Formula & Method & Remark & Result \\
\hline
Ge diffusion within the Σ5 symmetric tilt grain boundary with (210) boundary plane and [001] tilt axis in fcc Al & DFT (PBEsol) & the same calculation in r2SCAN missed its lab check & energy difference between substitutional Ge and the most stable state of Ge there 0.00 eV; E(Ge_Al + V_Al pair) − E(most stable Ge state there) 0.40 eV; ΔE_int for Ge (interstitial or interstitialcy, relative to the most stable Ge state there) 0.15 eV \\
Ge grain boundary diffusion along the Σ9 (221)[11̄0] symmetric tilt boundary in fcc Cu & r2SCAN meta-GGA & this method missed its lab check & energy difference between substitutional Ge and the most stable state of Ge there 0.00 eV; E(Ge_Cu + V_Cu pair) − E(most stable Ge state there) 0.55 eV; ΔE_int for Ge (interstitial or interstitialcy, relative to the most stable Ge state there) 0.95 eV \\